First-principles data

compound, case, functional, remark, q_Bader(attacked Hf) [e], Bader charge on the leaving O atom [e], Bader charge on the Br atom of the molecule [e], Bader charge of the transferred hydrogen [e]
amorphous HfAl2O5 network, "reaction Hf-O + HBr → Hf-Br + H-O of one molecule with one Hf-O bond, at one 2.11 Å bond picked as typical, with the attacked Hf bonded to 7 O, and the leaving O to 2 Al and 1 Hf at angles of 100° and 101° to the bond, in the product", r2SCAN+rVV10, a learned potential made the glass; other bonds change too; the molecule falls apart with no barrier; the attacked bond doesn't fully break, 2.59, -1.49, -0.71, 0.64